ZnSn2O5 (space group Cmcm), (001) surface, 10.3 Å film by PBE -> VBM depth below vacuum 6.60 eV
MoP (space group P-6m2), (11-20) surface, 6.5 Å film by MACE-MPA-0 (machine-learned potential) -> γ_surf 2.29 J/m²
CoAg (space group P-6m2) by RPBE (remark: doubtful: it includes the strain energy of another functional's geometry) -> heat of formation 0.43 eV per atom
TiNiGeV (space group Pmn21), (100) face, 6.3 Å slab by PBEsol -> mean nearest-neighbor separation 2.467 Å, extent of the slab's atomic coordinates along the surface normal 4.534 Å, minimum atomic pair distance r_min 2.331 Å